Computed values

DFT (r2SCAN) run on tetragonal In₂CuAsS₂ in I-4m2, no. 119, Cl-on-S substitution (ClS), 1 in 10 finished: substitution energy = 0.50 eV
r²SCAN+D3(BJ) run on monoclinic Sr₂N₂I in C2/c, no. 15, P-on-N substitution (PN), 1 in 12 finished: substitution energy = 0.16 eV
DFT (r2SCAN) run on orthorhombic lanthanum yttriate in Pnma, no. 62, Ta-on-Y substitution (TaY), 1 in 8 finished: substitution energy = 4.37 eV
DFT (PBEsol) run on Mg5PdZn2 in Fmmm, Au substituting for Pd, 1 in 8 finished: substitution energy = -0.13 eV
DFT (r2SCAN) run on monoclinic ordered Zr₀.₂Ti₀.₈ in C2/m, no. 12, W-on-Ti substitution (WTi), 1 in 24 finished: substitution energy = 0.55 eV
rMS-RPBEl run on orthorhombic GdSeO₃Cl in Pnma, no. 62, F-on-O substitution (FO) (2-fold site), 1 in 12 (remark: doubtful: it includes the strain energy of another functional's geometry) finished: substitution energy = -0.16 eV
PET-MAD-S 1.6 (machine-learned potential) run on tetragonal ordered TiTa₀.₅Nb₀.₅C₂ in P4mm, no. 99, Hf-on-Ti substitution (HfTi) (site 1 of 2), 1 in 8 finished: substitution energy = -0.01 eV
MACE-MPA-0 (machine-learned potential) run on cubic Ti-Fe-In compound TiFe₄In in F-43m, no. 216, Ta-on-Ti substitution (TaTi), 1 in 4 finished: substitution energy = 0.36 eV